Formula & Symmetry & System & measured & Theory & Result \\
\hline
MgSnSe2 & Pmn21 & on the lattice of MgZnSe2 & - & PBEsol & ⟨dNN⟩ 2.802 angstrom; mean distance between the tin site and the 4 closest atoms 2.914 angstrom \\
K2MgGeO4 & F-43m & - & - & MACE-MPA-0 (machine-learned potential) & frequency of the lowest Γ-point optical mode (negative values denote imaginary frequencies) -168.4 cm⁻¹ \\
ScB3As4 & Imm2 & at 3 GPa & - & rVV10 & V/N 17 A^3/atom \\
indium(III) nitride & P63/mmc & - & InN (phase not stated): band gap = 0.7 eV (typical value) & r2SCAN+rVV10 & calculated energy band gap 0.0 eV \\
Co3Pd & P-6m2 & on the lattice of Co3Cu & - & RPBE & calculated energy band gap 0.0 eV \\
GaCdInO4 & R3m & at 7.5 GPa & - & mBJ & CBM effective mass 0.33 mₑ \\
NiPdSi2 & P21 & +1.5% biaxial strain in the (100) plane & - & r2SCAN & longest Pd–neighbour distance in the first coordination sphere 3.166 angstrom; strain perpendicular to the (100) plane -1.736 % \\
defect chalcopyrite zinc indium selenide & - & - & - & PET-OMAD-S (machine-learned potential) & bulk elastic modulus 33 GPa \\
Na3OCl & Pm-3m & - & - & PBEsol & frequency of the lowest Γ-point optical mode (negative values denote imaginary frequencies) 75.60 cm⁻¹; mean high-frequency relative permittivity 2.933; zero-frequency electronic refractive index (directional average) 1.713; extraordinary minus ordinary refractive index 0.000 \\
InGa5AlSb7 & R3m & - & - & PBE & a 4.439 angstrom; cell length c 76.15 angstrom; crystallographic density Dx 5.147 g/cm^3; ⟨dNN⟩ 2.701 angstrom; shortest In–neighbor distance in the first coordination shell 2.792 angstrom; longest In–neighbour distance in the first coordination sphere 2.855 angstrom \\
elemental selenium & P3121 & -1.2% biaxial strain in the (0001) plane & unstrained Se (P3121): band gap = 1.79 eV & PBE+D3(BJ) & calculated energy band gap 0.3 eV \\
ordered Mg2Sn0.5Si0.5O4 & C2/m & - & - & MACE-MPA-0 (machine-learned potential) & frequency of the lowest Γ-point optical mode (negative values denote imaginary frequencies) 136.5 cm⁻¹ \\